Relaxed structures from a DFT study of W substituting for Ru at the Σ9 (221)[1-10] symmetric tilt grain boundary in CsCl-type RuAl

They can include metastable forms and reference structures, such as a clean host or a free molecule. Learned potentials proposed many of the starting structures, and made any amorphous part.

A periodic cell (Al72Ru71W), relaxed in r2SCAN with the first 21 atoms held:
144
Lattice="6.328 6.328 0 -6.328 6.328 0 0 0 24.4298" pbc="T T T"
Al 0 2.816 0
Ru -2.109 4.213 0
Ru 2.109 4.213 0
Al -4.219 5.723 0
Al 0 5.723 0
Al 4.219 5.723 0
Al -2.109 9.144 0
Al 2.109 9.144 0
Ru 0 10.541 0
Ru -4.219 7.875 1.265
Ru 0 7.875 1.265
Ru 4.219 7.875 1.265
Al -2.109 6.27 1.67
Al 2.109 6.27 1.67
Al 0 12.598 1.67
Al -2.109 6.27 22.76
Al 2.109 6.27 22.76
Al 0 12.598 22.76
Ru -4.219 7.875 23.165
Ru 0 7.875 23.165
Ru 4.219 7.875 23.165
Ru -4.217 4.903 2.187
Ru 0.001 4.903 2.183
Ru 4.217 4.903 2.186
Al 0.002 9.952 2.64
Al -2.105 3.62 2.652
Al 2.108 3.62 2.652
Ru 0.002 2.111 2.939
Ru -2.112 8.445 2.936
Ru 2.116 8.445 2.936
Al -4.218 7.008 3.681
Al 0.001 7.009 3.67
Al 4.22 7.008 3.681
Ru -2.107 5.632 4.159
Ru 2.108 5.632 4.159
Ru 0 11.961 4.159
Al 0 4.171 4.635
Al -2.112 10.516 4.648
Al 2.113 10.516 4.648
Ru -2.109 2.811 5.092
Ru 2.11 2.812 5.092
Ru 0 9.147 5.07
Al -2.11 7.768 5.549
Al 2.11 7.768 5.549
Al 0 1.433 5.576
Ru -4.221 6.317 6.098
Ru 0 6.3 6.079
Ru 4.222 6.317 6.099
Al 0.001 11.197 6.648
Al -2.111 4.875 6.659
Al 2.112 4.875 6.658
Ru 0.001 3.505 7.124
Ru -2.099 9.834 7.146
Ru 2.1 9.833 7.147
Al 0 8.412 7.472
Al -2.093 2.116 7.566
Al 2.094 2.115 7.566
Ru -2.09 7.024 8.046
Ru 2.091 7.024 8.047
Ru 0 0.624 8.091
Al -4.157 5.655 8.508
Al 0 5.661 8.522
Al 4.157 5.654 8.508
Ru -2.082 4.223 9.274
Ru 2.081 4.223 9.275
Al -0.001 2.7 9.546
Al -2.282 8.987 9.556
Al 2.282 8.987 9.557
W 0.001 10.395 9.577
Ru -4.249 7.696 10.036
Ru 4.25 7.697 10.037
Ru 0 7.927 9.977
Al -2.1 6.386 10.529
Al 2.102 6.388 10.529
Al 0 0.151 10.643
Ru -4.329 4.756 10.897
Ru 0.005 4.789 10.95
Ru 4.329 4.756 10.897
Ru -0.001 2.143 12.231
Al -2.118 3.516 12.224
Al 2.117 3.514 12.245
Al -4.206 6.947 12.236
Al 0 6.944 12.178
Al 4.206 6.946 12.237
Ru -2.1 8.45 12.191
Ru 2.1 8.449 12.192
Al 0 9.855 12.608
Ru -4.185 4.82 13.472
Ru -0.002 4.8 13.487
Ru 4.187 4.82 13.473
Al 0.001 0.057 13.899
Al -2.102 6.407 13.886
Al 2.101 6.406 13.886
Ru -4.21 7.779 14.412
Ru 0 7.759 14.384
Ru 4.21 7.779 14.413
Al 0.001 2.716 14.875
Al -2.094 9.07 14.865
Al 2.094 9.071 14.865
Ru -2.099 4.227 15.164
Ru 2.099 4.228 15.165
Ru 0 10.566 15.237
Al -4.214 5.658 15.892
Al 0 5.663 15.904
Al 4.214 5.659 15.893
Ru 0.001 0.707 16.389
Ru -2.108 7.041 16.38
Ru 2.108 7.042 16.38
Al -2.11 2.152 16.865
Al 2.11 2.153 16.864
Al 0 8.477 16.857
Ru 0 3.528 17.317
Ru -2.111 9.853 17.316
Ru 2.111 9.853 17.316
Al -2.11 4.897 17.771
Al 2.11 4.898 17.77
Al 0 11.226 17.792
Ru -4.215 6.342 18.323
Ru 0 6.342 18.327
Ru 4.215 6.342 18.323
Al 0 1.455 18.881
Al -2.109 7.786 18.88
Al 2.109 7.786 18.88
Ru -2.107 2.827 19.341
Ru 2.107 2.827 19.341
Ru 0 9.151 19.342
Al 0 4.203 19.789
Al -2.11 10.529 19.787
Al 2.109 10.53 19.787
Ru -2.11 5.643 20.267
Ru 2.109 5.643 20.267
Ru -0.001 11.972 20.272
Al -4.218 7.017 20.748
Al 4.218 7.018 20.749
Al -0.001 7.017 20.752
Ru 0 2.122 21.494
Ru -2.111 8.449 21.492
Ru 2.11 8.449 21.492
Al -2.11 3.626 21.781
Al 2.109 3.626 21.781
Al 0 9.953 21.78
Ru -4.219 4.909 22.242
Ru 0 4.908 22.242
Ru 4.218 4.909 22.241

A periodic cell (Al72Ru71W), relaxed in r2SCAN with the first 21 atoms held:
144
Lattice="6.328 6.328 0 -6.328 6.328 0 0 0 24.4298" pbc="T T T"
Al 0 2.816 0
Ru -2.109 4.213 0
Ru 2.109 4.213 0
Al -4.219 5.723 0
Al 0 5.723 0
Al 4.219 5.723 0
Al -2.109 9.144 0
Al 2.109 9.144 0
Ru 0 10.541 0
Ru -4.219 7.875 1.265
Ru 0 7.875 1.265
Ru 4.219 7.875 1.265
Al -2.109 6.27 1.67
Al 2.109 6.27 1.67
Al 0 12.598 1.67
Al -2.109 6.27 22.76
Al 2.109 6.27 22.76
Al 0 12.598 22.76
Ru -4.219 7.875 23.165
Ru 0 7.875 23.165
Ru 4.219 7.875 23.165
Ru -4.218 4.898 2.181
Ru 0 4.903 2.184
Ru 4.219 4.903 2.184
Al -2.105 3.62 2.648
Al 2.111 3.62 2.647
Al -0.002 9.948 2.647
Ru 0.005 2.113 2.938
Ru -2.111 8.441 2.938
Ru 2.112 8.443 2.928
Al -4.217 7.002 3.662
Al 0.001 7.006 3.679
Al 4.22 7.006 3.68
Ru -2.106 5.631 4.158
Ru 2.11 5.628 4.151
Ru -0.002 11.959 4.158
Al 0.002 4.18 4.64
Al -2.11 10.508 4.64
Al 2.11 10.509 4.628
Ru -2.108 2.813 5.085
Ru 2.11 2.796 5.077
Ru -0.001 9.14 5.085
Al 2.11 7.765 5.528
Al -0.005 1.433 5.563
Al -2.103 7.761 5.563
Ru -4.218 6.32 6.066
Ru 0.001 6.304 6.099
Ru 4.218 6.304 6.099
Al 2.11 4.83 6.631
Al -2.113 4.88 6.656
Al 0.006 11.207 6.654
Ru -0.014 3.497 7.13
Ru -2.094 9.825 7.129
Ru 2.11 9.828 7.106
Al 0.001 8.431 7.544
Al 4.22 8.432 7.544
Al 2.11 2.118 7.562
Ru 2.11 6.938 7.993
Ru 0 0.676 8.065
Ru -2.107 7.006 8.066
Al -4.217 5.669 8.444
Al -0.007 5.629 8.543
Al 4.226 5.628 8.544
Ru 2.109 4.196 9.245
Ru -2.266 4.228 9.41
Al 2.109 8.862 9.403
Ru 0.158 10.557 9.409
Al 0 2.718 9.57
Al -2.109 9.047 9.571
Ru -4.218 7.705 10.021
Ru 0.009 7.749 10.01
Ru 4.21 7.748 10.011
Al 2.11 6.334 10.532
Al -0.051 0.124 10.553
Al -2.058 6.45 10.555
W -4.22 4.581 10.96
Ru -0.037 4.786 10.962
Ru 4.262 4.786 10.963
Al 2.11 3.528 12.027
Ru 2.11 8.51 12.142
Ru -0.003 2.128 12.221
Al 0.008 6.948 12.207
Al 4.21 6.947 12.207
Al -4.219 7.022 12.231
Ru -2.108 8.455 12.221
Al -2.054 3.521 12.604
Al -0.055 9.846 12.605
Ru -4.219 4.877 13.416
Ru 0.079 4.809 13.491
Ru 4.139 4.808 13.492
Al -0.019 0.055 13.894
Al -2.09 6.383 13.894
Al 2.109 6.433 13.907
Ru -4.219 7.76 14.432
Ru 0.012 7.775 14.392
Ru 4.206 7.776 14.392
Al -0.014 2.727 14.875
Al -2.095 9.053 14.875
Al 2.108 9.11 14.86
Ru -2.092 4.24 15.229
Ru 2.11 4.224 15.163
Ru -0.019 10.569 15.227
Al -4.219 5.649 15.903
Al 0 5.667 15.909
Al 4.218 5.668 15.909
Ru -0.001 0.712 16.389
Ru -2.108 7.04 16.389
Ru 2.109 7.053 16.379
Al -2.109 2.153 16.864
Al 2.109 2.153 16.877
Al -0.001 8.481 16.863
Ru 0.003 3.53 17.324
Ru -2.113 9.858 17.324
Ru 2.109 9.853 17.318
Al -2.11 4.902 17.79
Al 2.109 4.904 17.774
Al 0.001 11.229 17.79
Ru -4.219 6.344 18.329
Ru 0.003 6.345 18.332
Ru 4.216 6.345 18.333
Al 0 1.458 18.883
Al -2.11 7.786 18.884
Al 2.109 7.788 18.881
Ru -2.108 2.826 19.347
Ru 2.109 2.831 19.348
Ru -0.002 9.154 19.347
Al -0.001 4.204 19.792
Al -2.11 10.531 19.792
Al 2.109 10.53 19.789
Ru -2.111 5.645 20.273
Ru 2.108 5.645 20.271
Ru 0 11.973 20.273
Al -4.219 7.019 20.752
Al -0.001 7.018 20.754
Al 4.218 7.018 20.754
Ru 0 2.123 21.496
Ru -2.11 8.451 21.496
Ru 2.11 8.45 21.494
Al -2.11 3.626 21.783
Al 2.109 3.628 21.785
Al 0 9.954 21.783
Ru -4.219 4.909 22.243
Ru 0 4.909 22.244
Ru 4.219 4.909 22.243

A periodic cell (Al72Ru71W), relaxed in r2SCAN with the first 21 atoms held:
144
Lattice="6.328 6.328 0 -6.328 6.328 0 0 0 24.4298" pbc="T T T"
Al 0 2.816 0
Ru -2.109 4.213 0
Ru 2.109 4.213 0
Al -4.219 5.723 0
Al 0 5.723 0
Al 4.219 5.723 0
Al -2.109 9.144 0
Al 2.109 9.144 0
Ru 0 10.541 0
Ru -4.219 7.875 1.265
Ru 0 7.875 1.265
Ru 4.219 7.875 1.265
Al -2.109 6.27 1.67
Al 2.109 6.27 1.67
Al 0 12.598 1.67
Al -2.109 6.27 22.76
Al 2.109 6.27 22.76
Al 0 12.598 22.76
Ru -4.219 7.875 23.165
Ru 0 7.875 23.165
Ru 4.219 7.875 23.165
Ru -4.215 4.911 2.187
Ru 0.001 4.898 2.178
Ru 4.216 4.912 2.187
Al 0.001 9.969 2.605
Al -2.108 3.624 2.654
Al 2.111 3.624 2.655
Ru 0.001 2.115 2.927
Ru -2.109 8.45 2.924
Ru 2.112 8.45 2.924
Al -4.213 7.013 3.695
Al 0.001 6.997 3.668
Al 4.215 7.012 3.695
Ru 0.001 11.967 4.147
Ru -2.104 5.641 4.155
Ru 2.106 5.641 4.154
Al -4.206 4.209 4.648
Al 0 4.185 4.633
Al 4.207 4.21 4.648
Ru 0 9.162 5.003
Ru -2.114 2.819 5.094
Ru 2.114 2.819 5.095
Al 0 1.426 5.547
Al -2.111 7.766 5.566
Al 2.112 7.766 5.566
Ru -4.203 6.335 6.131
Ru 0 6.316 6.089
Ru 4.203 6.335 6.131
Al 0.001 11.213 6.624
Al -2.103 4.909 6.656
Al 2.104 4.909 6.656
Ru 0.001 3.474 7.091
Ru -2.116 9.846 7.128
Ru 2.118 9.846 7.127
Al 0.002 8.494 7.314
Al -2.111 2.119 7.578
Al 2.112 2.12 7.578
Ru 0.001 0.649 8.06
Ru -1.984 7.083 8.2
Ru 1.987 7.081 8.198
Al 0 5.533 8.47
Al -4.176 5.633 8.554
Al 4.176 5.633 8.554
Ru -2.055 4.235 9.22
Ru 2.053 4.236 9.222
Ru -0.001 10.261 9.292
Al -0.001 2.691 9.553
Al -2.332 9.134 9.604
Al 2.328 9.131 9.603
W -0.005 7.919 9.855
Ru -4.254 7.712 10.041
Ru 4.254 7.713 10.041
Al 0 12.654 10.545
Al -2.182 6.298 10.641
Al 2.181 6.303 10.639
Ru 0.003 4.793 10.949
Ru -4.288 4.792 11.001
Ru 4.29 4.793 11
Al -2.138 3.504 12.057
Al 2.139 3.503 12.065
Ru 0 2.137 12.225
Al 0 6.901 12.209
Al -4.245 6.95 12.244
Al 4.243 6.951 12.244
Ru -2.075 8.411 12.194
Ru 2.074 8.413 12.196
Al -0.001 9.853 12.528
Ru -4.174 4.796 13.51
Ru 0 4.755 13.492
Ru 4.174 4.797 13.509
Al 0 0.048 13.916
Al -2.098 6.389 13.898
Al 2.097 6.389 13.898
Ru 0 7.747 14.393
Ru -4.211 7.755 14.427
Ru 4.211 7.755 14.427
Al 0 2.692 14.884
Al -2.09 9.04 14.873
Al 2.09 9.04 14.874
Ru -2.107 4.204 15.16
Ru 2.106 4.204 15.159
Ru 0 10.556 15.21
Al 0 5.643 15.899
Al -4.219 5.652 15.918
Al 4.219 5.652 15.918
Ru 0 0.696 16.402
Ru -2.105 7.023 16.387
Ru 2.106 7.022 16.387
Al -2.112 2.137 16.878
Al 2.111 2.137 16.878
Al 0 8.466 16.86
Ru -0.001 3.515 17.32
Ru -2.11 9.839 17.316
Ru 2.109 9.84 17.317
Al -2.111 4.883 17.775
Al 2.111 4.883 17.775
Al 0 11.212 17.791
Ru -4.217 6.33 18.336
Ru -0.001 6.329 18.327
Ru 4.217 6.33 18.336
Al 0 1.45 18.891
Al -2.11 7.777 18.883
Al 2.11 7.777 18.883
Ru -2.108 2.82 19.349
Ru 2.108 2.82 19.348
Ru 0 9.142 19.344
Al 0 4.195 19.792
Al -2.108 10.52 19.791
Al 2.108 10.52 19.791
Ru -2.11 5.637 20.27
Ru 2.109 5.637 20.27
Ru 0 11.965 20.274
Al -4.219 7.012 20.756
Al 0 7.01 20.752
Al 4.218 7.012 20.755
Ru 0 2.12 21.499
Ru -2.109 8.446 21.496
Ru 2.109 8.445 21.495
Al -2.11 3.624 21.784
Al 2.11 3.624 21.784
Al 0 9.95 21.78
Ru -4.219 4.905 22.244
Ru 0 4.906 22.244
Ru 4.219 4.905 22.244

A periodic cell (Al72Ru71W), relaxed in r2SCAN with the first 21 atoms held:
144
Lattice="6.328 6.328 0 -6.328 6.328 0 0 0 24.4298" pbc="T T T"
Al 0 2.816 0
Ru -2.109 4.213 0
Ru 2.109 4.213 0
Al -4.219 5.723 0
Al 0 5.723 0
Al 4.219 5.723 0
Al -2.109 9.144 0
Al 2.109 9.144 0
Ru 0 10.541 0
Ru -4.219 7.875 1.265
Ru 0 7.875 1.265
Ru 4.219 7.875 1.265
Al -2.109 6.27 1.67
Al 2.109 6.27 1.67
Al 0 12.598 1.67
Al -2.109 6.27 22.76
Al 2.109 6.27 22.76
Al 0 12.598 22.76
Ru -4.219 7.875 23.165
Ru 0 7.875 23.165
Ru 4.219 7.875 23.165
Ru -4.218 4.905 2.181
Ru 0 4.905 2.186
Ru 4.22 4.905 2.186
Al -2.107 3.624 2.646
Al 2.111 3.623 2.647
Al 0.001 9.952 2.646
Ru 0.003 2.118 2.934
Ru -2.109 8.446 2.934
Ru 2.112 8.445 2.931
Al -4.217 7.008 3.676
Al 0 7.01 3.676
Al 4.221 7.01 3.676
Ru -2.109 5.638 4.158
Ru 2.11 5.635 4.156
Ru 0.001 11.966 4.158
Al 0.001 4.193 4.641
Al -2.109 10.521 4.641
Al 2.11 10.524 4.623
Ru -2.108 2.818 5.082
Ru 2.11 2.813 5.082
Ru 0 9.146 5.082
Al 0 1.448 5.548
Al -2.108 7.776 5.548
Al 2.11 7.775 5.534
Ru -4.218 6.33 6.099
Ru 0 6.328 6.1
Ru 4.22 6.328 6.1
Al 2.11 4.867 6.64
Al -2.103 4.887 6.652
Al -0.004 11.215 6.651
Ru 0 3.51 7.118
Ru -2.106 9.837 7.118
Ru 2.111 9.848 7.078
Al -2.108 2.133 7.557
Al 2.11 2.131 7.569
Al 0.001 8.461 7.557
Ru 0.001 0.7 8.046
Ru -2.108 7.029 8.046
Ru 2.111 6.995 8.018
Al -4.217 5.648 8.528
Al -0.007 5.652 8.528
Al 4.227 5.652 8.529
Ru -2.116 4.215 9.246
Ru 2.11 4.207 9.245
Ru 0.008 10.543 9.248
Al 2.11 9.005 9.422
Al -0.003 2.709 9.572
Al -2.107 9.037 9.573
Ru -4.218 7.749 10.041
Ru 0.023 7.771 10.043
Ru 4.197 7.771 10.043
Al -0.005 0.048 10.526
Al -2.103 6.374 10.525
Al 2.111 6.391 10.51
Ru -4.219 4.624 10.907
Ru 0.044 4.799 10.936
Ru 4.184 4.798 10.938
Ru 0.037 2.077 12.215
Al 2.11 3.48 12.197
Al -1.92 3.62 12.235
Al -4.219 6.805 12.216
Al -0.045 6.925 12.214
Al 4.264 6.925 12.215
Ru -2.147 8.403 12.215
W 2.11 8.686 12.206
Al -0.188 9.944 12.255
Ru -4.217 4.633 13.526
Ru 0.05 4.802 13.494
Ru 4.166 4.803 13.495
Al -0.007 0.049 13.907
Al -2.103 6.377 13.906
Al 2.108 6.404 13.919
Ru -4.219 7.754 14.39
Ru 0.019 7.777 14.384
Ru 4.198 7.777 14.385
Al -0.004 2.713 14.858
Al -2.105 9.041 14.859
Al 2.108 9.011 15.002
Ru -2.117 4.221 15.186
Ru 2.11 4.212 15.181
Ru 0.006 10.55 15.188
Al -4.219 5.654 15.903
Al -0.008 5.656 15.902
Al 4.227 5.657 15.903
Ru -0.001 0.706 16.386
Ru -2.108 7.033 16.386
Ru 2.109 7 16.41
Al -2.111 2.138 16.872
Al 2.109 2.136 16.861
Al 0 8.466 16.871
Ru -0.002 3.514 17.313
Ru -2.108 9.842 17.314
Ru 2.109 9.853 17.351
Al -2.105 4.89 17.78
Al 2.109 4.87 17.788
Al -0.005 11.219 17.78
Ru -4.219 6.334 18.331
Ru 0 6.332 18.329
Ru 4.218 6.331 18.33
Al -0.001 1.451 18.884
Al -2.109 7.779 18.884
Al 2.109 7.778 18.895
Ru -2.108 2.82 19.348
Ru 2.109 2.815 19.348
Ru -0.001 9.147 19.348
Al 0 4.195 19.789
Al -2.11 10.523 19.789
Al 2.109 10.525 19.806
Ru -2.11 5.639 20.272
Ru 2.108 5.637 20.273
Ru -0.001 11.967 20.273
Al -4.219 7.01 20.754
Al -0.002 7.012 20.753
Al 4.219 7.012 20.753
Ru 0.001 2.119 21.498
Ru -2.111 8.447 21.498
Ru 2.109 8.446 21.5
Al -2.109 3.625 21.784
Al 2.109 3.624 21.783
Al -0.001 9.953 21.784
Ru -4.219 4.906 22.248
Ru -0.001 4.906 22.244
Ru 4.219 4.906 22.244

A slab (Al72Ru71W, net moment 2.9 μB), relaxed in r2SCAN with the first 21 atoms held:
144
Lattice="6.328 6.328 0 -6.328 6.328 0 0 0 36.23" pbc="T T F"
Al -2.109 6.254 15.664
Al 2.109 6.254 15.664
Al 0 12.582 15.664
Ru -4.219 7.867 16.067
Ru 0 7.867 16.067
Ru 4.219 7.867 16.067
Ru -2.109 4.2 17.331
Ru 2.109 4.2 17.331
Al -4.219 5.71 17.33
Al 0 5.71 17.33
Al 4.219 5.71 17.33
Ru 0 10.528 17.331
Al 0 2.807 17.37
Al -2.109 9.135 17.37
Al 2.109 9.135 17.37
Ru -4.219 7.859 18.601
Ru 0 7.859 18.601
Ru 4.219 7.859 18.601
Al -2.109 6.256 18.995
Al 2.109 6.256 18.995
Al 0 12.584 18.995
Al -0.001 0.291 6.502
Ru -4.508 4.891 6.458
Ru 4.507 4.892 6.458
Ru -0.002 4.998 6.49
Al -2.18 6.386 6.848
Al 2.177 6.385 6.849
Ru -4.253 7.698 7.26
Ru 4.251 7.697 7.26
Ru -0.001 7.823 7.288
Al -0.001 2.734 7.795
Al -2.246 9.056 7.756
Al 2.244 9.056 7.756
W -0.001 10.568 7.831
Ru -2.041 4.207 8.087
Ru 2.039 4.206 8.088
Al -4.123 5.649 8.797
Al 4.121 5.649 8.797
Al 0 5.688 8.841
Ru -0.001 0.594 9.197
Ru -2.101 7.048 9.295
Ru 2.1 7.048 9.295
Al -2.081 2.103 9.742
Al 2.08 2.103 9.742
Al -0.001 8.44 9.76
Ru -0.001 3.503 10.221
Ru -2.107 9.83 10.189
Ru 2.105 9.83 10.189
Al -2.106 4.882 10.671
Al 2.105 4.882 10.672
Al 0 11.208 10.692
Ru -4.218 6.313 11.212
Ru 0 6.327 11.241
Ru 4.219 6.313 11.212
Al 0 1.414 11.729
Al -2.114 7.766 11.787
Al 2.114 7.766 11.787
Ru -2.101 2.808 12.235
Ru 2.1 2.809 12.234
Ru 0 9.143 12.235
Al -0.001 4.179 12.693
Al -2.114 10.511 12.683
Al 2.112 10.511 12.683
Ru -2.107 5.63 13.169
Ru 2.105 5.63 13.17
Ru -0.001 11.96 13.169
Al -4.219 7.004 13.64
Al 4.219 7.004 13.639
Al -0.001 7.011 13.655
Ru 0.001 2.103 14.398
Ru -2.117 8.437 14.401
Ru 2.118 8.437 14.401
Al -2.106 3.613 14.675
Al 2.108 3.613 14.675
Al 0 9.939 14.675
Ru -4.218 4.896 15.139
Ru 0 4.895 15.144
Ru 4.219 4.897 15.139
Ru -4.219 4.891 19.518
Ru 0 4.89 19.519
Ru 4.219 4.891 19.518
Al -2.11 3.608 19.982
Al 2.11 3.607 19.982
Al 0 9.936 19.982
Ru 0 2.098 20.28
Ru -2.109 8.425 20.279
Ru 2.108 8.425 20.279
Al -4.219 6.989 21.03
Al 0 6.989 21.029
Al 4.218 6.989 21.03
Ru -2.11 5.624 21.489
Ru 2.109 5.624 21.489
Ru -0.001 11.952 21.49
Al 0 4.188 21.976
Al -2.11 10.516 21.975
Al 2.109 10.516 21.976
Ru -2.11 2.798 22.42
Ru 2.109 2.798 22.42
Ru 0 9.126 22.42
Al 0 1.427 22.9
Al -2.109 7.755 22.899
Al 2.109 7.755 22.899
Ru -4.219 6.322 23.477
Ru -0.001 6.322 23.477
Ru 4.218 6.322 23.477
Al -2.109 4.882 23.955
Al 2.109 4.882 23.955
Al 0 11.21 23.955
Ru 0 3.507 24.444
Ru -2.109 9.835 24.444
Ru 2.109 9.835 24.444
Al -2.109 2.123 24.914
Al 2.11 2.123 24.914
Al 0 8.451 24.914
Ru 0.001 0.68 25.411
Ru -2.109 7.008 25.411
Ru 2.11 7.008 25.411
Al -4.218 5.586 25.973
Al 0 5.586 25.973
Al 4.219 5.586 25.973
Ru -2.109 4.217 26.448
Ru 2.109 4.217 26.448
Ru 0 10.545 26.448
Al 0 2.788 26.904
Al -2.109 9.116 26.904
Al 2.109 9.116 26.904
Ru -4.219 7.711 27.359
Ru 0 7.711 27.359
Ru 4.218 7.711 27.359
Al 0 0.001 27.902
Al -2.11 6.329 27.902
Al 2.109 6.329 27.902
Ru -4.219 4.895 28.494
Ru 0 4.895 28.494
Ru 4.218 4.895 28.494
Al -2.109 3.473 28.871
Al 2.109 3.473 28.871
Al 0 9.801 28.871
Ru 0 2.109 29.372
Ru -2.109 8.437 29.372
Ru 2.11 8.437 29.372
Al -4.219 7.091 29.735
Al 0 7.091 29.735
Al 4.218 7.091 29.735

A slab (Al72Ru71W, net moment 3.8 μB), relaxed in r2SCAN with the first 21 atoms held:
144
Lattice="6.328 6.328 0 -6.328 6.328 0 0 0 36.23" pbc="T T F"
Al -2.109 6.254 15.664
Al 2.109 6.254 15.664
Al 0 12.582 15.664
Ru -4.219 7.867 16.067
Ru 0 7.867 16.067
Ru 4.219 7.867 16.067
Ru -2.109 4.2 17.331
Ru 2.109 4.2 17.331
Al -4.219 5.71 17.33
Al 0 5.71 17.33
Al 4.219 5.71 17.33
Ru 0 10.528 17.331
Al 0 2.807 17.37
Al -2.109 9.135 17.37
Al 2.109 9.135 17.37
Ru -4.219 7.859 18.601
Ru 0 7.859 18.601
Ru 4.219 7.859 18.601
Al -2.109 6.256 18.995
Al 2.109 6.256 18.995
Al 0 12.584 18.995
Ru 0.164 4.905 6.428
Ru 4.053 4.905 6.429
W -4.219 5.043 6.59
Al -1.889 6.435 6.741
Al 6.107 6.435 6.741
Al 2.108 6.468 6.748
Ru -4.219 7.458 7.18
Ru 0.043 7.775 7.258
Ru 4.174 7.774 7.257
Al -0.026 2.732 7.738
Al -2.085 9.06 7.739
Al 2.109 8.98 7.85
Ru -2.306 4.263 7.945
Ru 0.196 10.591 7.943
Ru 2.109 4.199 8.03
Al -0.025 5.642 8.77
Al 4.242 5.641 8.771
Al -4.219 5.687 9.031
Ru -0.005 0.685 9.231
Ru -2.105 7.013 9.231
Ru 2.109 6.976 9.288
Al -4.219 8.43 9.722
Al -0.002 8.432 9.74
Al 4.22 8.432 9.74
Ru 0.004 3.496 10.18
Ru -2.114 9.823 10.181
Ru 2.109 9.813 10.218
Al -2.105 4.883 10.675
Al 2.109 4.863 10.677
Al -0.005 11.211 10.675
Ru 0.001 6.31 11.204
Ru 4.218 6.31 11.204
Ru -4.218 6.34 11.301
Al -0.013 1.433 11.752
Al -2.096 7.761 11.752
Al 2.109 7.752 11.776
Ru -2.108 2.813 12.227
Ru 2.109 2.804 12.233
Ru -0.002 9.141 12.228
Al -0.001 4.182 12.677
Al -2.109 10.51 12.677
Al 2.109 10.499 12.696
Ru -2.109 5.632 13.168
Ru 2.108 5.625 13.17
Ru -0.001 11.961 13.168
Al 0 7.006 13.635
Al 4.219 7.005 13.636
Al -4.219 7.017 13.683
Ru -0.002 2.11 14.397
Ru -2.106 8.438 14.397
Ru 2.111 8.433 14.399
Al -2.108 3.612 14.672
Al 2.11 3.61 14.671
Al 0 9.94 14.672
Ru -4.218 4.89 15.146
Ru 0.001 4.897 15.138
Ru 4.218 4.897 15.138
Ru -4.219 4.89 19.518
Ru 0 4.89 19.518
Ru 4.219 4.89 19.518
Al -2.11 3.608 19.982
Al 2.109 3.607 19.982
Al 0 9.935 19.982
Ru -0.001 2.097 20.279
Ru -2.109 8.425 20.279
Ru 2.109 8.425 20.279
Al -4.219 6.989 21.029
Al 0 6.988 21.03
Al 4.218 6.988 21.03
Ru -2.11 5.624 21.489
Ru 2.109 5.624 21.489
Ru 0 11.952 21.489
Al 0 4.188 21.975
Al -2.11 10.516 21.975
Al 2.109 10.516 21.975
Ru -2.109 2.798 22.42
Ru 2.109 2.798 22.42
Ru 0 9.126 22.42
Al 0 1.427 22.899
Al -2.109 7.755 22.899
Al 2.109 7.755 22.899
Ru -4.219 6.322 23.477
Ru -0.001 6.322 23.477
Ru 4.218 6.322 23.477
Al -2.109 4.882 23.955
Al 2.109 4.882 23.955
Al 0 11.21 23.955
Ru 0 3.507 24.443
Ru -2.109 9.835 24.443
Ru 2.109 9.835 24.443
Al -2.109 2.123 24.914
Al 2.11 2.123 24.914
Al 0 8.451 24.914
Ru 0.001 0.68 25.411
Ru -2.109 7.008 25.411
Ru 2.11 7.008 25.411
Al -4.218 5.586 25.973
Al 0 5.586 25.973
Al 4.219 5.586 25.973
Ru -2.109 4.217 26.448
Ru 2.109 4.217 26.448
Ru 0 10.545 26.448
Al 0 2.788 26.904
Al -2.109 9.116 26.904
Al 2.109 9.116 26.904
Ru -4.219 7.711 27.359
Ru 0 7.711 27.359
Ru 4.219 7.711 27.359
Al 0 0.001 27.902
Al -2.11 6.329 27.902
Al 2.109 6.328 27.902
Ru -4.219 4.895 28.494
Ru -0.001 4.895 28.494
Ru 4.218 4.895 28.494
Al -2.109 3.473 28.87
Al 2.109 3.473 28.87
Al 0 9.801 28.87
Ru 0 2.109 29.372
Ru -2.109 8.437 29.372
Ru 2.11 8.437 29.372
Al -4.219 7.091 29.735
Al 0 7.091 29.735
Al 4.218 7.091 29.735
